Computed values

Formula, System, Theory, Remark, Reactive adsorption energy relative to the gas-phase molecule (negative = exothermic) [eV]
"OH adsorbed on GaAs(110), with one OH on each top Ga and one H on each top As", "coverage 0.74 per nm², reacted: OH2 (with H from the surface, unbound)", r²SCAN+rVV10, "not checked against measurements; the surface is metastable, as it has a lower form; other products may be lower", -2.74
"O2 adsorbed on amorphous Si3N4 (F: 4.3 nm⁻², NH: 4.3 nm⁻²)", "coverage 0.86 per nm², reacted: split into O (on N) and O (on Si), 1 O-O bond opened", HSE06-D3//r²SCAN+rVV10, "not checked against measurements; one small patch, and a learned potential made the glass; the surface is metastable, as it has a lower form; other products may be lower", -0.01
Si2Cl6 adsorbed on bare In0.5Ga0.5As(110), "coverage 0.69 per nm², reacted: split into Si2Cl5 (on As) and Cl (on Ga), 1 Si-Cl bond opened", ωB97M-V//r²SCAN+rVV10, the same calculation in r2SCAN+rVV10 missed its lab check; the alloy is an ordered stand-in; other products may be lower, -1.62
"CF2 adsorbed on hydroxylated monoclinic ZrO2(001), with 7.5 bridging OH per nm²", "coverage 0.93 per nm², reacted: split into CF (on O and Zr) and F (on Zr), 1 C-F bond opened", HSE06-D3//r²SCAN+rVV10, not checked against measurements; other products may be lower, -2.78